Simulation summary

Ag8Si3GeS12 (P1) / r2SCAN / me* 0.27 m_e
W2CoNi (C2/m) / PBEsol / separation of the closest pair of atoms 2.612 Å
Hf8Al3GaN4 (R-3m) / PET-OMat-S (machine-learned potential) / C44 74.64 GPa / highest zone-center phonon frequency of the computed cell 533.2 cm⁻¹ / formation energy referenced to the R-3m phases of Hf2GaN and Hf2AlN 4.484 meV/atom / polycrystalline Poisson's ratio ν (Hill average) 0.275 / longitudinal wave velocity of the polycrystalline aggregate 4.793 km s⁻¹ / transverse wave speed cT in a polycrystalline solid 2.670 km s⁻¹
GeTiTe3, nanosheet / r2SCAN / electron work function 4.85 eV
TaNbAsP (Cc) / r2SCAN / length of lattice vector a 9.590 Å / b-axis length 9.590 Å / c-axis lattice parameter 6.267 Å
CaPtAs (P-6m2), (11-20) surface, 10.5 Å film / HSE06 / mean density of states in a window of roughly ±0.2 eV centred on EF 0.212 states/eV per atom
Fe3AlGe, (10-11) film, about 8 Å thick (on the ordered crystal's own axes), with In for the outermost Al / PBEsol / electron work function 4.62 eV
SrNiSiN (P4/nmm) / SevenNet-0 (machine-learned potential) (remark: doubtful: it relaxed to a cell whose proportions differ from the given one's by over 8%) / heat of formation -0.70 eV per atom